Within r2SCAN meta-GGA, Co4SiGe [Pmc21] (remark: doubtful: it includes the strain energy of another functional's geometry) is found to have an E_form of -0.2 eV atom⁻¹.
Within GGA-PBEsol, BaSrGa2 [C2] is found to have an E_form of -0.4 eV atom⁻¹.
Within GGA-PBEsol, CuInSbTe4 [Imma] is found to have an E_form of -0.1 eV atom⁻¹.
Within PET-OMat-S (machine-learned potential), CdPbPSb [I212121] is found to have an E_form of 0.1 eV atom⁻¹.
Ca2ScBiO6 [R-3] was studied in RPA@r²SCAN, where its E_form equals -2.7 eV atom⁻¹.
Zr5As4 [P63/mcm] was studied in GGA-PBEsol, where its E_form equals -1.1 eV atom⁻¹.
CoNi3Cu4 [P4mm] was studied in GGA-PBEsol, where its E_form equals 0.0 eV atom⁻¹.
Y2SnC [P63/mmc] was studied in r²SCAN+rVV10 (remark: doubtful: it includes the strain energy of another functional's geometry), where its E_form equals -0.7 eV atom⁻¹.
Within r2SCAN meta-GGA, barium pyroarsenate (Ba2As2O7) [C2/m] is found to have an E_form of -2.2 eV atom⁻¹.
PdSe [P63mc] was studied in HSE06 hybrid DFT (remark: doubtful: it includes the strain energy of another functional's geometry), where its E_form equals -0.1 eV atom⁻¹.
Within AM05, FeNi5 [P4/mmm] (remark: doubtful: it includes the strain energy of another functional's geometry) is found to have an E_form of 0.0 eV atom⁻¹.
HfTaCN [P3m1] was studied in MACE-MPA-0 (machine-learned potential), where its E_form equals -0.7 eV atom⁻¹.
YSc2In2N5 [C2/m] was studied in GGA-PBEsol, where its E_form equals -1.1 eV atom⁻¹.
C6H10Cl4N4Pd [P-1] was studied in rVV10, where its E_form equals -0.3 eV atom⁻¹.
LiBi3O8 [C2/m] was studied in HSE06 hybrid DFT (remark: doubtful: it includes the strain energy of another functional's geometry), where its E_form equals -0.7 eV atom⁻¹.
Within r2SCAN meta-GGA, Ga2Al4As3N3 [P3m1] is found to have an E_form of -0.6 eV atom⁻¹.
CuInSn2O6 [R3] was studied in GGA-PBEsol, where its E_form equals -1.4 eV atom⁻¹.
Ru5CoAl6 [Cmmm] was studied in r2SCAN meta-GGA, where its E_form equals -0.7 eV atom⁻¹.
Within BLYP, Sc5Ni [P63/mmc] (remark: doubtful: it includes the strain energy of another functional's geometry) is found to have an E_form of -0.1 eV atom⁻¹.
YAu4Hg2 [I4/mmm] was studied in GGA-PBEsol, where its E_form equals -0.4 eV atom⁻¹.
HfTiPd6 [P4/mmm] was studied in GGA-PBEsol, where its E_form equals -0.8 eV atom⁻¹.
Within r2SCAN meta-GGA, PbHgSSe [R-3m] is found to have an E_form of -0.4 eV atom⁻¹.
Within vdW-DF-cx, Ti3Ag2Al [P4/mmm] (remark: doubtful: it includes the strain energy of another functional's geometry) is found to have an E_form of -0.1 eV atom⁻¹.
NbWRu2Ni4Si10 [C2] was studied in AM05 (remark: doubtful: it includes the strain energy of another functional's geometry), where its E_form equals -0.4 eV atom⁻¹.